{"compound": "Ag2MgP2S6", "space_group": "#15", "method": "r2SCAN", "field gradient Vzz (P) [×10²¹ V/m²]": -0.57, "field gradient's asymmetry (P)": 0.40}